First-principles data

RPBE//rev-vdW-DF2 predicts that the reaction SiH3Cl* → SiH2Cl* + H* on Co/Si-terminated CoSi(100) precovered with 0.6 iPr-dad per nm² (1.56 nm² cell, iPr-dad: 1,4-diisopropyl-1,4-diazabutadiene) has an Ea,rev (from separately adsorbed products) of 0.40 eV and a transition-state energy referenced to the vapor-phase reactant of -0.42 eV.
rev-vdW-DF2 gives the dissociation of adsorbed HCOOH into adsorbed COOH and H on F-precovered Mo(321) (10.8 F atoms per nm²) (1.11 nm² cell) (remark: this method missed its lab check on clean surfaces' barriers; the layer rearranges into a higher form than its reference, and a lower one may exist) an Ea,rev (from separately adsorbed products) of 0.70 eV.
RPBE//rev-vdW-DF2 predicts that the reaction Si3H8* → SiH3SiH2SiH2* + H* on Si-terminated MnP-type RhSi(011) (axes b < a < c) precovered with 12.6 Si per nm² (1.58 nm² cell) (remark: the search may have missed a lower arrangement of the layer) has an Ea,rev (from separately adsorbed products) of 1.18 eV and a transition-state energy referenced to the vapor-phase reactant of 0.72 eV.
RPBE//rev-vdW-DF2 gives HCHO(ads) → HCO(ads) + H(ads) on Ru(0001) at a C2H5 precoverage of 5.9 nm⁻² (1.02 nm² cell) (remark: the layer rearranges into a higher form than its reference, and a lower one may exist; an adsorbed state may be short-lived) an Ea,rev (from separately adsorbed products) of 0.57 eV.
RPBE//rev-vdW-DF2 gives the reaction SiH3CH3* → CH3* + SiH3* on Si-terminated IrSi(011) (axes b < a < c) precovered with 2.5 CH2CHCH2 per nm² (1.57 nm² cell) (remark: the layer rearranges into a higher form than its reference, and a lower one may exist) an Ea,rev (from separately adsorbed products) of 3.32 eV.
r2SCAN+rVV10//rev-vdW-DF2 gives N2H4* → 2 NH2* on acac-precovered Ir(111) (3.1 acac/nm²) (1.61 nm² cell, acac: acetylacetonate) (remark: the same calculation in rev-vdW-DF2 missed its lab check on clean surfaces' barriers; the layer rearranges into a lower form than its reference; the layer has a lower arrangement that the search missed; the search may have missed a lower arrangement of the layer) an Ea,rev (from separately adsorbed products) of 0.51 eV.
rev-vdW-DF2 predicts that the reaction H2* → 2 H* on Ru/Si-terminated CsCl-type RuSi(110) precovered with 14.4 Si per nm² (0.97 nm² cell) (remark: this method missed its lab check on clean surfaces' barriers; the surface itself rearranges) has an Ea,rev (from separately adsorbed products) of 1.32 eV.
RPBE//rev-vdW-DF2 predicts that SiH4* + Cl* → SiH3* + HCl* on Rh(211) (5.6 Cl/nm² precoverage) (1.07 nm² cell) (remark: an adsorbed state may be short-lived; only an estimate, as no saddle converged) has an Ea,rev (from separately adsorbed products) of 2.05 eV.